{"formula": "Heusler Co2FeGe", "sg": "Fm-3m", "case": "face: (1 1 0)", "xc": "the study of a magnetic slab (r²SCAN)", "bulk-to-surface increase in magnetic moment Δμ of the most strongly magnetic species [μB]": 0.04}
{"formula": "Co3Mn2Si", "sg": "P-3m1", "xc": "the study of a magnetic slab (r²SCAN)", "bulk-to-surface increase in magnetic moment Δμ of the most strongly magnetic species [μB]": 0.53}
{"formula": "CoFeTiGe", "sg": "F-43m", "xc": "the study of a magnetic slab (r²SCAN)", "bulk-to-surface increase in magnetic moment Δμ of the most strongly magnetic species [μB]": 0.81}
{"formula": "InV2O5", "sg": "Cmcm", "xc": "the study of a magnetic slab (r²SCAN)", "bulk-to-surface increase in magnetic moment Δμ of the most strongly magnetic species [μB]": 0.04}